Computed values

Task: estimate the PBEsol result for TlInZr2O6 [Amm2].
Answer: lattice constant a 7.213 Å, lattice constant b 6.102 Å, lattice constant c 9.048 Å, density 4.985 g/cm³, mean distance to the nearest neighbour 2.041 Å and mean distance from Zr to its 4 nearest neighbours 1.973 Å